Relaxed structures from a DFT study of S on N's site at the threading edge (a-type) dislocation in AlN (P63mc)

They can include metastable forms and reference structures, such as a clean host or a free molecule. Learned potentials proposed many of the starting structures, and made any amorphous part.

The defect in the dipole's cell (Al340N339S, charge -2, net moment 1 μB), relaxed in r2SCAN:
680
Lattice="26.4386 0 -0.0002 1.6211 26.9622 -0.0001 0 0 9.9566" pbc="T T T"
N 23.599 18.913 1.731
N 8.992 9.052 1.826
N 23.679 13.594 1.848
N 22.196 16.237 1.815
N 25.125 16.359 1.83
N 20.861 19.082 1.816
N 26.426 19.274 1.831
N 22.175 0.141 1.908
N 18.886 0.194 1.903
N 25.497 0.259 1.902
N 2.381 0.433 1.901
N 15.571 0.373 1.902
N 5.695 0.606 1.902
N 12.256 0.576 1.902
N 8.976 0.675 1.903
N 20.561 2.812 1.901
N 23.797 2.823 1.901
N 0.637 2.936 1.901
N 17.312 2.9 1.902
N 3.954 3.107 1.902
N 14.011 3.079 1.903
N 7.312 3.311 1.905
N 10.659 3.301 1.905
N 19.007 5.513 1.897
N 22.183 5.474 1.895
N 25.369 5.516 1.896
N 2.159 5.643 1.901
N 15.801 5.633 1.903
N 5.458 5.858 1.91
N 12.517 5.852 1.911
N 8.988 6.244 1.938
N 20.662 8.185 1.884
N 23.723 8.181 1.883
N 17.621 8.279 1.887
N 26.778 8.268 1.884
N 3.344 8.449 1.882
N 14.633 8.458 1.885
N 6.22 8.738 1.86
N 11.763 8.74 1.862
N 22.198 10.884 1.869
N 25.184 10.933 1.869
N 19.218 10.954 1.874
N 1.698 11.099 1.874
N 16.278 11.13 1.88
N 4.602 11.351 1.873
N 13.38 11.367 1.877
N 7.496 11.605 1.862
N 10.488 11.609 1.863
N 20.723 13.615 1.856
N 26.614 13.747 1.86
N 17.808 13.804 1.871
N 3.079 13.996 1.87
N 14.903 14.031 1.878
N 6.002 14.217 1.872
N 11.981 14.23 1.875
N 8.992 14.294 1.873
N 19.315 16.459 1.854
N 1.568 16.645 1.857
N 16.419 16.707 1.874
N 4.499 16.859 1.872
N 13.482 16.885 1.879
N 7.486 16.968 1.877
N 10.495 16.975 1.879
N 18.008 19.371 1.865
N 2.923 19.495 1.868
N 15.048 19.542 1.88
N 5.938 19.623 1.879
N 12.032 19.644 1.884
N 8.986 19.672 1.883
N 20.038 21.923 1.88
N 27.479 22.047 1.884
N 16.839 22.137 1.891
N 4.241 22.221 1.886
N 7.401 22.316 1.89
N 10.547 22.335 1.891
N 13.689 22.273 1.891
N 22.111 24.444 1.917
N 25.527 24.53 1.913
N 18.728 24.633 1.9
N 2.446 24.728 1.897
N 15.428 24.838 1.898
N 5.73 24.893 1.896
N 8.968 24.979 1.897
N 12.188 24.961 1.897
S 23.813 21.645 1.983
Al 23.688 15.378 2.439
Al 22.25 18.009 2.399
Al 25.038 18.159 2.404
Al 22.178 1.948 2.481
Al 18.921 1.995 2.48
Al 25.457 2.051 2.48
Al 2.326 2.219 2.481
Al 15.63 2.165 2.481
Al 5.66 2.403 2.481
Al 12.303 2.375 2.481
Al 8.983 2.484 2.481
Al 20.587 4.61 2.481
Al 23.782 4.621 2.481
Al 0.569 4.725 2.482
Al 17.381 4.696 2.482
Al 3.844 4.89 2.486
Al 14.122 4.867 2.486
Al 7.207 5.097 2.505
Al 10.768 5.089 2.506
Al 19.112 7.311 2.483
Al 22.191 7.272 2.481
Al 25.277 7.314 2.482
Al 1.908 7.433 2.485
Al 16.06 7.427 2.487
Al 4.91 7.62 2.489
Al 13.07 7.617 2.49
Al 7.737 7.925 2.497
Al 10.247 7.924 2.498
Al 20.691 9.982 2.476
Al 23.704 9.978 2.474
Al 17.699 10.079 2.481
Al 26.706 10.066 2.477
Al 3.228 10.247 2.48
Al 14.752 10.26 2.482
Al 6.129 10.512 2.479
Al 11.854 10.517 2.48
Al 8.992 10.749 2.479
Al 19.225 12.746 2.471
Al 22.2 12.675 2.463
Al 25.181 12.726 2.464
Al 1.688 12.897 2.471
Al 16.295 12.932 2.477
Al 4.598 13.141 2.476
Al 13.387 13.158 2.48
Al 7.511 13.356 2.482
Al 10.472 13.36 2.483
Al 20.72 15.397 2.455
Al 26.62 15.54 2.457
Al 17.811 15.604 2.469
Al 3.082 15.792 2.468
Al 14.905 15.829 2.477
Al 6.013 15.992 2.479
Al 11.969 16.005 2.482
Al 8.991 16.065 2.482
Al 19.377 18.25 2.454
Al 1.498 18.435 2.454
Al 16.488 18.507 2.473
Al 4.454 18.645 2.473
Al 7.47 18.748 2.479
Al 13.518 18.672 2.479
Al 10.503 18.756 2.481
Al 21.416 20.733 2.489
Al 26.038 20.963 2.494
Al 18.362 21.137 2.463
Al 2.697 21.268 2.458
Al 15.228 21.323 2.473
Al 5.842 21.404 2.473
Al 12.103 21.428 2.477
Al 8.977 21.456 2.477
Al 20.351 23.686 2.47
Al 27.264 23.818 2.47
Al 17.028 23.912 2.472
Al 4.124 23.998 2.473
Al 7.365 24.101 2.476
Al 10.573 24.123 2.477
Al 13.781 24.059 2.475
Al 22.13 26.261 2.476
Al 25.489 26.336 2.471
Al 18.812 26.42 2.477
Al 2.376 26.51 2.478
Al 15.496 26.626 2.477
Al 5.689 26.68 2.477
Al 8.967 26.774 2.478
Al 12.218 26.756 2.477
Al 23.844 23.757 2.561
N 7.706 7.834 4.349
N 10.277 7.833 4.349
N 8.993 10.718 4.335
N 22.197 12.65 4.349
N 25.194 12.7 4.35
N 23.697 15.344 4.32
N 20.707 15.37 4.334
N 26.639 15.519 4.342
N 22.222 17.975 4.267
N 25.094 18.139 4.284
N 19.341 18.208 4.329
N 1.519 18.427 4.342
N 21.323 20.747 4.317
N 18.922 2.014 4.393
N 22.18 1.972 4.393
N 25.462 2.085 4.389
N 15.626 2.194 4.392
N 2.331 2.254 4.39
N 5.667 2.433 4.395
N 12.297 2.403 4.396
N 8.983 2.508 4.396
N 20.588 4.622 4.386
N 23.783 4.637 4.385
N 0.568 4.746 4.386
N 17.384 4.708 4.388
N 3.842 4.914 4.391
N 14.125 4.887 4.393
N 7.225 5.13 4.399
N 10.752 5.122 4.399
N 19.116 7.306 4.375
N 22.191 7.27 4.374
N 25.274 7.312 4.373
N 1.896 7.426 4.372
N 16.073 7.415 4.375
N 4.88 7.596 4.367
N 13.1 7.59 4.369
N 20.687 9.966 4.365
N 23.706 9.962 4.363
N 26.713 10.049 4.364
N 17.692 10.059 4.369
N 3.236 10.225 4.367
N 14.745 10.235 4.371
N 6.136 10.482 4.358
N 11.849 10.486 4.361
N 19.211 12.722 4.357
N 1.706 12.873 4.359
N 16.276 12.904 4.366
N 4.617 13.115 4.362
N 13.37 13.132 4.367
N 7.522 13.333 4.356
N 10.464 13.337 4.358
N 17.786 15.57 4.356
N 3.103 15.769 4.357
N 14.886 15.804 4.367
N 6.028 15.974 4.363
N 11.958 15.987 4.367
N 8.992 16.05 4.365
N 16.47 18.485 4.365
N 4.468 18.633 4.364
N 7.476 18.741 4.37
N 10.501 18.749 4.372
N 13.508 18.659 4.372
N 18.322 21.146 4.372
N 26.054 21.064 4.379
N 2.722 21.279 4.363
N 15.216 21.326 4.379
N 5.852 21.411 4.376
N 12.1 21.432 4.38
N 8.98 21.461 4.379
N 20.352 23.723 4.392
N 17.023 23.94 4.388
N 27.288 23.867 4.382
N 4.134 24.025 4.384
N 7.37 24.121 4.385
N 10.573 24.138 4.385
N 13.778 24.077 4.386
N 22.15 26.266 4.401
N 25.492 26.373 4.385
N 18.81 26.455 4.393
N 2.384 26.554 4.389
N 5.696 26.712 4.39
N 15.491 26.657 4.391
N 8.97 26.798 4.39
N 12.216 26.78 4.39
N 23.904 23.653 4.477
Al 5.442 5.868 4.945
Al 12.533 5.858 4.946
Al 8.987 6.301 4.866
Al 8.992 8.994 4.949
Al 23.683 13.603 4.949
Al 22.218 16.273 4.932
Al 19.321 16.446 4.948
Al 25.104 16.399 4.933
Al 23.588 19.03 4.933
Al 20.897 19.063 4.902
Al 26.383 19.264 4.943
Al 20.05 21.89 4.925
Al 18.898 0.197 4.969
Al 22.183 0.154 4.967
Al 25.495 0.286 4.97
Al 15.577 0.392 4.967
Al 2.38 0.462 4.969
Al 5.694 0.627 4.967
Al 12.259 0.593 4.966
Al 8.977 0.691 4.966
Al 20.563 2.824 4.968
Al 23.799 2.841 4.967
Al 17.317 2.913 4.967
Al 0.635 2.961 4.967
Al 3.951 3.133 4.965
Al 14.016 3.099 4.965
Al 7.312 3.335 4.959
Al 10.66 3.324 4.959
Al 19.014 5.521 4.966
Al 22.184 5.484 4.966
Al 25.365 5.53 4.964
Al 15.815 5.64 4.962
Al 2.147 5.657 4.961
Al 20.665 8.187 4.966
Al 23.723 8.184 4.965
Al 17.628 8.274 4.968
Al 26.772 8.269 4.966
Al 3.334 8.441 4.968
Al 14.643 8.443 4.97
Al 6.222 8.706 4.961
Al 11.76 8.705 4.962
Al 19.217 10.949 4.965
Al 22.199 10.885 4.961
Al 25.186 10.934 4.961
Al 1.701 11.094 4.964
Al 16.274 11.115 4.968
Al 4.609 11.334 4.965
Al 13.371 11.346 4.968
Al 7.505 11.579 4.966
Al 10.478 11.582 4.968
Al 20.727 13.62 4.955
Al 17.802 13.79 4.961
Al 26.615 13.753 4.955
Al 3.086 13.984 4.96
Al 14.894 14.012 4.967
Al 6.01 14.2 4.966
Al 11.97 14.211 4.97
Al 8.991 14.28 4.968
Al 1.56 16.64 4.951
Al 16.421 16.688 4.962
Al 4.498 16.845 4.964
Al 13.478 16.869 4.97
Al 7.486 16.957 4.969
Al 10.492 16.965 4.971
Al 18.036 19.349 4.957
Al 2.905 19.485 4.961
Al 15.059 19.528 4.969
Al 5.93 19.616 4.969
Al 12.036 19.637 4.972
Al 8.984 19.668 4.971
Al 16.848 22.135 4.961
Al 27.521 22.072 4.959
Al 4.238 22.226 4.965
Al 7.399 22.322 4.968
Al 10.55 22.339 4.969
Al 13.696 22.275 4.968
Al 22.13 24.409 4.985
Al 18.745 24.643 4.966
Al 25.563 24.566 4.991
Al 2.448 24.759 4.97
Al 5.728 24.911 4.968
Al 15.438 24.851 4.967
Al 8.969 24.992 4.968
Al 12.192 24.973 4.968
Al 24.319 21.76 5.071
N 23.579 18.998 6.732
N 6.22 8.739 6.839
N 11.763 8.74 6.841
N 8.992 9.052 6.805
N 22.198 10.887 6.847
N 25.183 10.937 6.848
N 7.495 11.605 6.84
N 10.488 11.609 6.841
N 20.725 13.62 6.834
N 23.679 13.603 6.826
N 17.806 13.8 6.849
N 26.609 13.759 6.838
N 3.078 13.999 6.848
N 6.001 14.216 6.85
N 22.2 16.253 6.794
N 19.307 16.447 6.83
N 25.113 16.394 6.803
N 1.566 16.654 6.837
N 20.828 19.032 6.765
N 26.43 19.294 6.805
N 18.001 19.367 6.848
N 2.927 19.498 6.847
N 20.003 21.918 6.829
N 27.566 22.078 6.84
N 22.182 0.138 6.886
N 18.899 0.177 6.886
N 25.507 0.279 6.883
N 2.386 0.44 6.879
N 15.573 0.37 6.881
N 5.697 0.608 6.88
N 12.257 0.576 6.881
N 8.976 0.675 6.881
N 20.561 2.81 6.879
N 23.797 2.825 6.88
N 0.64 2.943 6.88
N 17.316 2.895 6.881
N 3.956 3.11 6.88
N 14.013 3.078 6.882
N 7.313 3.312 6.883
N 10.659 3.301 6.884
N 19.007 5.512 6.876
N 22.182 5.475 6.873
N 25.369 5.518 6.875
N 2.16 5.646 6.88
N 15.803 5.631 6.881
N 5.458 5.859 6.888
N 12.518 5.851 6.889
N 8.989 6.244 6.916
N 20.662 8.186 6.863
N 23.723 8.182 6.861
N 17.621 8.279 6.865
N 26.777 8.27 6.862
N 3.343 8.451 6.86
N 14.634 8.457 6.863
N 19.219 10.955 6.853
N 1.696 11.104 6.852
N 16.278 11.129 6.858
N 4.601 11.352 6.851
N 13.38 11.366 6.855
N 14.903 14.03 6.856
N 11.981 14.229 6.853
N 8.991 14.294 6.851
N 16.417 16.704 6.853
N 4.499 16.858 6.85
N 13.481 16.885 6.857
N 7.486 16.967 6.856
N 10.494 16.975 6.858
N 15.043 19.542 6.857
N 5.94 19.622 6.858
N 12.031 19.644 6.862
N 8.986 19.672 6.862
N 24.446 21.925 6.936
N 16.827 22.139 6.861
N 4.258 22.223 6.863
N 7.406 22.317 6.867
N 10.548 22.335 6.869
N 13.686 22.274 6.867
N 22.128 24.387 6.895
N 18.731 24.626 6.88
N 25.606 24.597 6.884
N 2.466 24.745 6.876
N 15.428 24.838 6.875
N 5.736 24.897 6.874
N 8.97 24.98 6.875
N 12.188 24.961 6.875
Al 19.227 12.748 7.45
Al 22.201 12.678 7.441
Al 25.18 12.731 7.442
Al 1.684 12.904 7.449
Al 20.724 15.402 7.435
Al 23.69 15.39 7.42
Al 17.806 15.596 7.449
Al 26.608 15.559 7.435
Al 3.078 15.796 7.448
Al 22.246 18.026 7.39
Al 19.353 18.225 7.443
Al 25.034 18.208 7.4
Al 1.493 18.449 7.441
Al 18.327 21.14 7.446
Al 26.055 21.051 7.382
Al 2.718 21.274 7.448
Al 23.964 23.631 7.408
Al 17.025 23.912 7.45
Al 22.177 1.945 7.459
Al 18.927 1.984 7.458
Al 25.461 2.061 7.462
Al 2.328 2.224 7.46
Al 15.632 2.163 7.459
Al 5.661 2.404 7.459
Al 12.303 2.375 7.459
Al 8.983 2.484 7.459
Al 20.587 4.609 7.46
Al 23.782 4.622 7.46
Al 0.571 4.729 7.462
Al 17.383 4.692 7.461
Al 3.845 4.892 7.464
Al 14.123 4.866 7.464
Al 7.208 5.098 7.484
Al 10.769 5.089 7.484
Al 19.113 7.311 7.461
Al 22.191 7.273 7.459
Al 25.277 7.316 7.46
Al 1.908 7.435 7.464
Al 16.06 7.426 7.465
Al 4.91 7.622 7.467
Al 13.07 7.616 7.469
Al 7.736 7.925 7.476
Al 10.246 7.924 7.476
Al 20.692 9.983 7.454
Al 23.704 9.979 7.452
Al 17.7 10.079 7.459
Al 26.706 10.069 7.455
Al 3.227 10.25 7.458
Al 14.752 10.258 7.46
Al 6.129 10.513 7.457
Al 11.854 10.516 7.458
Al 8.992 10.749 7.457
Al 16.294 12.93 7.455
Al 4.596 13.142 7.454
Al 13.386 13.158 7.458
Al 7.511 13.356 7.46
Al 10.472 13.36 7.462
Al 14.903 15.828 7.456
Al 6.012 15.992 7.457
Al 11.968 16.005 7.461
Al 8.99 16.064 7.461
Al 16.478 18.505 7.453
Al 4.455 18.644 7.452
Al 7.47 18.748 7.457
Al 13.515 18.671 7.458
Al 10.502 18.756 7.459
Al 21.224 20.66 7.483
Al 15.22 21.324 7.451
Al 5.85 21.404 7.452
Al 12.101 21.428 7.455
Al 8.979 21.456 7.455
Al 20.353 23.668 7.452
Al 27.291 23.829 7.451
Al 4.132 24 7.451
Al 7.367 24.102 7.454
Al 10.573 24.123 7.455
Al 13.78 24.059 7.453
Al 22.155 26.22 7.458
Al 18.817 26.414 7.455
Al 25.5 26.352 7.471
Al 2.381 26.52 7.458
Al 15.497 26.626 7.455
Al 5.691 26.683 7.456
Al 8.967 26.775 7.456
Al 12.219 26.757 7.456
N 22.223 17.989 9.245
N 4.88 7.596 9.345
N 13.1 7.59 9.348
N 7.706 7.834 9.327
N 10.277 7.833 9.328
N 20.687 9.966 9.343
N 23.706 9.961 9.341
N 26.713 10.048 9.342
N 17.693 10.059 9.347
N 3.236 10.224 9.345
N 14.745 10.235 9.349
N 6.136 10.482 9.337
N 11.849 10.486 9.339
N 8.993 10.718 9.313
N 22.198 12.65 9.326
N 19.212 12.723 9.336
N 25.193 12.699 9.327
N 1.707 12.87 9.336
N 16.276 12.903 9.345
N 4.617 13.115 9.341
N 13.37 13.132 9.346
N 7.522 13.333 9.334
N 10.464 13.337 9.336
N 23.697 15.343 9.298
N 20.711 15.373 9.312
N 26.641 15.51 9.318
N 17.786 15.568 9.336
N 3.102 15.769 9.336
N 14.886 15.804 9.346
N 6.028 15.974 9.341
N 11.957 15.987 9.345
N 8.992 16.05 9.343
N 25.116 18.111 9.26
N 19.339 18.204 9.319
N 1.524 18.427 9.327
N 16.466 18.484 9.343
N 4.471 18.633 9.343
N 7.477 18.741 9.349
N 21.199 20.742 9.263
N 26.117 21.057 9.276
Al 24.188 21.542 9.319
N 23.888 23.59 9.319
N 18.924 2.01 9.37
N 22.18 1.967 9.371
N 25.458 2.077 9.371
N 15.626 2.194 9.37
N 2.331 2.253 9.37
N 5.667 2.433 9.374
N 12.297 2.404 9.374
N 8.983 2.509 9.374
N 20.588 4.62 9.364
N 23.783 4.634 9.364
N 0.567 4.743 9.365
N 17.384 4.707 9.366
N 3.842 4.913 9.369
N 14.125 4.887 9.371
N 7.225 5.131 9.377
N 10.752 5.122 9.378
N 19.116 7.305 9.354
N 22.191 7.269 9.352
N 25.274 7.311 9.352
N 1.895 7.425 9.351
N 16.074 7.415 9.353
N 10.5 18.749 9.351
N 13.507 18.659 9.35
N 18.287 21.155 9.354
N 2.732 21.284 9.358
N 15.205 21.328 9.358
N 5.856 21.411 9.356
N 12.097 21.432 9.358
N 8.98 21.461 9.358
N 20.344 23.718 9.372
N 17.017 23.943 9.366
N 27.285 23.861 9.372
N 4.135 24.026 9.364
N 7.37 24.121 9.363
N 10.573 24.139 9.364
N 13.776 24.078 9.364
N 22.154 26.25 9.378
N 25.482 26.347 9.387
N 18.809 26.456 9.37
N 2.383 26.551 9.37
N 5.696 26.713 9.369
N 15.489 26.658 9.369
N 8.97 26.799 9.368
N 12.216 26.781 9.369
Al 8.987 6.301 9.844
Al 22.179 0.146 9.944
Al 18.901 0.19 9.94
Al 25.489 0.271 9.946
Al 15.576 0.392 9.945
Al 2.378 0.459 9.947
Al 5.694 0.627 9.945
Al 12.259 0.594 9.945
Al 8.976 0.691 9.944
Al 20.564 2.821 9.945
Al 23.797 2.837 9.945
Al 17.319 2.911 9.944
Al 0.633 2.956 9.946
Al 3.95 3.132 9.944
Al 14.016 3.099 9.943
Al 7.312 3.335 9.938
Al 10.66 3.324 9.937
Al 19.014 5.52 9.944
Al 22.184 5.483 9.944
Al 25.364 5.529 9.943
Al 15.816 5.64 9.94
Al 2.146 5.655 9.94
Al 5.442 5.868 9.924
Al 12.533 5.858 9.924
Al 20.665 8.186 9.944
Al 23.722 8.184 9.943
Al 17.628 8.274 9.946
Al 26.772 8.268 9.944
Al 3.334 8.44 9.946
Al 14.643 8.443 9.948
Al 6.222 8.706 9.939
Al 11.76 8.706 9.941
Al 8.992 8.994 9.927
Al 19.218 10.95 9.943
Al 22.199 10.885 9.939
Al 25.186 10.933 9.939
Al 1.702 11.092 9.942
Al 16.274 11.115 9.946
Al 4.609 11.334 9.943
Al 13.371 11.346 9.947
Al 7.505 11.579 9.945
Al 10.478 11.582 9.946
Al 20.729 13.623 9.933
Al 23.683 13.603 9.927
Al 26.616 13.749 9.932
Al 17.802 13.789 9.941
Al 3.085 13.984 9.938
Al 14.894 14.012 9.945
Al 6.01 14.2 9.945
Al 11.97 14.211 9.948
Al 8.991 14.28 9.946
Al 22.224 16.288 9.907
Al 19.322 16.444 9.93
Al 25.107 16.396 9.911
Al 1.556 16.641 9.925
Al 16.421 16.688 9.941
Al 4.497 16.846 9.941
Al 13.478 16.869 9.948
Al 7.485 16.957 9.947
Al 10.492 16.964 9.949
Al 20.899 19.063 9.906
Al 23.613 19.111 9.864
Al 26.373 19.284 9.893
Al 18.032 19.353 9.934
Al 2.906 19.486 9.938
Al 15.057 19.529 9.948
Al 5.931 19.617 9.947
Al 8.984 19.668 9.949
Al 20.008 21.902 9.933
Al 16.829 22.141 9.948
Al 27.502 22.059 9.93
Al 4.242 22.228 9.945
Al 7.4 22.322 9.947
Al 10.548 22.339 9.948
Al 13.69 22.277 9.948
Al 22.16 24.373 9.926
Al 25.508 24.494 9.935
Al 18.743 24.646 9.942
Al 2.441 24.753 9.945
Al 5.727 24.912 9.946
Al 15.435 24.854 9.946
Al 8.968 24.993 9.946
Al 12.191 24.974 9.946
Al 12.035 19.637 9.95
